Computed values

Hf2Si2SeS (space group P4mm, tetragonal), chlorine replacing sulfur (ClS), substituted fraction x = 1/4 by PBE → lattice parameter a 3.546 Å, unit-cell parameter c 8.524 Å, average nearest-neighbor distance at the 4-coordinate dopant site 2.744 Å, ΔV/V (per-atom volumes) 1.554 %
NbMoS4 (space group C2/m, monoclinic) by PBE+D3(BJ) → lattice parameter a 24.36 Å, unit-cell edge length b 3.232 Å, unit-cell parameter c 5.600 Å, theoretical density 4.904 g/cc, mean nearest-neighbor separation 2.416 Å, β (conventional cell) 103.1 deg
Zn2SeTe (space group Pm), Sb substituting for Te (site 1 of 3), 1 in 6 by PBEsol → lattice parameter a 7.211 Å, unit-cell edge length b 4.083 Å, unit-cell parameter c 10.20 Å, average nearest-neighbor distance at the 4-coordinate dopant site 2.574 Å, ΔV/V (per-atom volumes) -0.235 %
ilmenite-type MnNiO3 (space group R-3, rhombohedral) by PBE (remark: not the ground state) → lattice parameter a 4.959 Å, unit-cell parameter c 13.66 Å, theoretical density 5.533 g/cc, mean nearest-neighbor separation 1.936 Å, avg. distance from Ni to its 6 NNs 2.059 Å; vs experimental value: a = 4.905, c = 13.582 Å (ilmenite)